Computed values

formula & symmetry & case & method & remark & result \\
\hline
Pb$_{7}$S$_{3}$SeTe$_{3}$ & Cm & Pb$_{S}^{0}$ (site 3 of 3), 42-atom supercell, elemental reference states & MACE-MPA-0 (machine-learned potential) & - & defect formation enthalpy ΔH$_{f}$ 2.1 eV \\
Co$_{2}$InAg$_{3}$Cu$_{4}$ & Amm2 & - & DFT-PBEsol & - & V/N 14 Å³ per atom \\
AgBS2 & P21 & - & PET-OMat-S (machine-learned potential) & without LO-TO splitting & highest Γ-point phonon frequency 891 cm⁻¹ \\
Ca$_{3}$PtAl$_{3}$Sn$_{2}$ & - & (10-10) film, ca. 12 Å thick, in the ordered crystal's own setting & DFT-PBEsol & - & density of states within about 0.2 eV of the Fermi energy 0.494 states/eV per atom \\
La$_{2}$CoPtGe$_{4}$ (110) surface & Amm2 & film 6.1 angstroms in thickness & DFT-PBEsol & - & WF 3.9 eV \\
Mg$_{5}$Hf$_{3}$ & P4/mmm & - & MS0 & - & density of states within about 0.2 eV of the Fermi energy 0.657 states/eV per atom \\
VCo7 & Fm-3m & Ta substituting for V, 1 in 4 & PBEsol+DMFT & - & long-time d-shell moment in the paramagnet (maximum over sites) 0.719 Bohr magnetons; instantaneous d-shell moment (maximum over sites) 1.882 Bohr magnetons \\
Au$_{6}$Cu$_{7}$ (10$\bar{1}$1) surface & R$\bar{3}$m & film 8.4 angstroms in thickness & DFT-r2SCAN & - & calculated band gap 0.0 eV \\
Mo$_{10}$B$_{4}$AsP & I422 & - & PBEsol+DMFT & - & calculated band gap 0.0 eV \\
Ca$_{3}$BSbO$_{3}$ & P6$_{3}$/mmc & - & DFT-HSE06 & - & lattice parameter a 5.136 Å; lattice constant c 12.81 Å \\
CaBi$_{2}$S$_{4}$ & R$\bar{3}$m & - & PBEsol+D3(BJ) & - & reciprocal of the direction-averaged inverse hole effective mass 2.156 m₀ \\
ZrVTe$_{4}$ & P2/m & sheet, layer count 2 & rVV10 & - & cleavage energy E$_{cl}$ 0.5 J m-2 \\
ScZr$_{3}$Sn$_{2}$ & P$\bar{4}$m2 & - & DFT-r2SCAN & - & lattice parameter a 4.183 Å; lattice constant c 7.911 Å \\
BaIrGe3 & I4mm & Pb substituting for Ge (4-fold site), 1 in 15 & SG4 & - & density of states within about 0.4 eV of the Fermi energy 0.395 states/eV per atom \\
Al$_{7}$As$_{4}$Sb$_{3}$ & Imm2 & Al$_{As}^{0}$ (site 2 of 2), 28-atom supercell, elemental reference states & MACE-MPA-0 (machine-learned potential) & - & defect formation enthalpy ΔH$_{f}$ 2.3 eV \\
hexagonal ditungsten trinitride & - & - & HISS & - & density of states within about 0.4 eV of the Fermi energy 0.255 states/eV per atom \\
Sc$_{2}$CrC$_{2}$ (001) surface & C2/m & film 11.0 angstroms in thickness & DFT-r2SCAN & - & WF 3.2 eV \\
Zr$_{4}$Nb$_{4}$Ni & I4/mmm & - & DFT-HSE06 & - & formation energy from the elements 0.2 eV/atom \\
YSc$_{2}$Al$_{3}$N$_{6}$ & P$\bar{3}$m1 & Cd$_{Sc}$, 1 in every 8 substituted & DFT-HSE06 & doubtful: the moment doesn't fit the electron count, so bands are partly filled on this k-mesh & calculated maximum bandgap in the neighbourhood of the Fermi energy 1.058 eV; calculated highest occupied to lowest unoccupied eigenvalue gap 0.000 eV; total spin moment per cell 0.500 Bohr magnetons; maximum local spin moment 0.080 Bohr magnetons \\
Al$_{5}$Se$_{8}$ & F$\bar{4}$3m & - & PBEsol+D3 & - & calculated band gap 0.0 eV \\
MgBeSn$_{2}$As$_{4}$ (100) surface & I$\bar{4}$ & film 11.6 angstroms in thickness & DFT-HSE06 & - & ⟨d$_{NN}$⟩ 2.409 Å; z$_{max}$ − z$_{min}$ of the slab's atomic positions 11.61 Å; shortest interatomic distance 2.242 Å \\
HfPt$_{2}$S$_{3}$Se$_{3}$ & - & N$_{S}$ (site 2 of 3) in a sheet, 1 in every 9 substituted & DFT-HSE06 & doubtful & ionization energy 6.1 eV \\
cubic cadmium selenide (110) surface & F$\bar{4}$3m & film 8.6 angstroms in thickness & DFT-r2SCAN & - & surface energy γ 0.4 J m-2 \\
Sr$_{5}$Al$_{6}$ & P$\bar{6}$m2 & - & DFT-r2SCAN & - & density of states within about 0.4 eV of the Fermi energy 0.545 states/eV per atom \\
TaMo$_{2}$N$_{3}$ (10$\bar{1}$0) surface & P$\bar{3}$1m & film 4.3 angstroms in thickness & PET-MAD-S 1.6 (machine-learned potential) & - & surface energy γ 2.9 J m-2 \\
InGa$_{2}$AlAs$_{4}$ & I$\bar{4}$ & - & DFT-r2SCAN & - & formation energy from the elements -0.5 eV/atom \\
Ta$_{5}$Cr & Cmmm & Vac$_{Cr}^{0}$, supercell size: 24 atoms, chemical potential limit: Ta-rich & DFT-r2SCAN & - & defect formation enthalpy ΔH$_{f}$ 2.8 eV \\
Cu$_{2}$InSe$_{2}$S (010) surface & Cc & film 5.9 angstroms in thickness & DFT-PBEsol & - & density of states within about 0.2 eV of the Fermi energy 0.825 states/eV per atom \\
gamma′-trinickel aluminide & Pm$\bar{3}$m & Pb$_{Ni}$, doped with 16.7% lead & DFT-r2SCAN & - & mean dopant–neighbour distance over the 12 closest atoms 2.662 Å; relative change in volume per atom 16.00 % \\
Ta$_{5}$Nb$_{2}$N$_{7}$ & P$\bar{6}$m2 & vanadium on the Nb site, doped with 25% vanadium & HISS+SOC & - & calculated highest occupied to lowest unoccupied eigenvalue gap 0.000 eV \\
NdIrP (110) surface & I4$_{1}$md & film 4.3 angstroms in thickness & DFT-PBEsol & - & magnetic moment 1.1 μB/atom \\
BaPdGa & P2$_{1}$3 & - & SevenNet-0 (machine-learned potential) & - & frequency of the lowest Γ-point optical mode (negative values denote imaginary frequencies) 23.84 cm⁻¹ \\